According to r2SCAN, KBa7Ir4Ta4O24 (space group P-43m) has a density of 9.03 g/cm³, a cohesion energy of 6.19 eV atom⁻¹ and a total density of states (TDOS) at EF of 0.285 per eV per atom. According to r²SCAN+rVV10, RbK2NaMg6Sn2O12 (space group Cmcm) has a ΔHf of -2.4 eV atom⁻¹. At the the study of doping limits (r²SCAN+rVV10, against HSE06's band edges) level, KDySe2 (space group R-3m) shows a p-type dopability limit above the valence band edge of -0.20 eV, an n-type pinning energy below the CBM of -0.76 eV and a higher of the two doping limits, each measured into the gap from its band edge of -0.20 eV. According to r2SCAN, the (0001) surface of Ta6Au7C4 (space group R-3m) (remark: on (0001), next to Au) has a r2SCAN activation energy for dissociation of adsorbed H2O of 1.62 eV, an Ea(H2O(g) dissociative adsorption, r2SCAN) of 1.38 eV, an E_ads(dissociated H2O, adjacent fragments, r2SCAN) of 1.07 eV and an ETS for H2O dissociation in r2SCAN of 1.38 eV. According to r2SCAN, Li4CoFe3O8 (space group Pmma) has a largest atomic magnetic moment of 3.88 μB, a net magnetization of 0.00 T and an energetic preference for ferromagnetism over the lowest-lying alternative ordering of -8 meV per magnetic atom. According to r2SCAN, CsCeZnS3 (space group Cmcm) has a compression modulus of 27 GPa. At the r2SCAN level, TlAcW2O8 (space group I-4) shows a density of 7.85 g/cm³, an energy above the convex hull of competing phases of 18 meV per atom and a cohesion energy of 6.24 eV atom⁻¹. According to r2SCAN, Li4Pt7As6 (space group Im-3m) has a magnetic moment per atom of 0.0 μB per atom. At the r2SCAN level, a Mo4NiPt3(100) slab (space group Pmmn) shows an E_vac − EF of 5.0 eV. At the G0W0@r²SCAN level, CsTmCdTe3 (space group Cmcm) (remark: 4f levels left out) shows a theoretical minimum direct gap minus fundamental gap from G0W0, excluding exciton binding of 0.04 eV. According to r2SCAN, TaIr7 (space group P-6m2) has a shear modulus of 168 GPa and a modulus of elasticity in tension of 436 GPa. According to PBEsol, a HfTl(001) slab (space group Cmcm) has an E_vac − EF of 4.3 eV. According to r2SCAN, Ba2Be2HfO6 (space group C2/m) has a density of 6.41 g/cm³ and a cohesion energy of 6.42 eV atom⁻¹. At the band alignment in G0W0 (on r²SCAN's bands) level, a TlBH4(210) slab (space group F-43m) (remark: about 0.3 eV more on a face of like energy) shows an ionisation potential of the most stable crystal face from one-shot GW of 7.72 eV and a G0W0 electron affinity of the most stable surface of 1.59 eV. At the r2SCAN level, the (40-1) surface of V3O (space group C2/m) shows an E_surf of 2.5 J/m2. According to r²SCAN+rVV10, Ac3BiSc2S6 (space group Cmc2_1) has a shear modulus of 27 GPa and a modulus of elasticity in tension of 71 GPa. According to HSE06, LiNiScWO6 (space group R3) has a ΔHf of -2.4 eV atom⁻¹. According to r2SCAN, ScGaO3 (space group Pnma) has a density of 5.40 g/cm³ and a cohesion energy of 5.99 eV atom⁻¹. At the r2SCAN level, Nd2IrAg (space group P2_1/m) (remark: 4f moments left out) shows a magnetic moment per atom of 0.0 μB per atom. At the HSE06 level, BeSi4O9 (space group Aem2) shows a theoretical minimum direct band gap of 7.80 eV. At the HSE06+MBD-FI (on r²SCAN+U+rVV10's structures) level, Co2TiSi4O12 (space group P-1) (scheme: MBD-FI, parts: layers) shows an interlayer binding energy (HSE06+MBD-FI) of 10.5 meV/Å². At the r2SCAN level, Sc6CrO12 (space group R-3) shows a ΔHf of -3.3 eV atom⁻¹. At the r²SCAN+U level, hulsite (Fe3O2(BO3)) (remark: the magnetic order is undecided) shows a magnetic moment per atom of 0.0 μB per atom. According to RPBE, a Co2P(210) slab (space group Pnma) has a nitrogen adsorption energy calculated with the RPBE functional of -0.21 eV.